According to DFT-PBEsol, CsKNaLuF$_{6}$ [I-4, no. 82] has an E$_{form}$ of -3.30 eV atom⁻¹.

At the DFT-PBEsol level, K2SICl3Br2 [Fmm2] (remark: doubtful) shows a harmonic mean of the directional hole effective masses of 0.945 m0.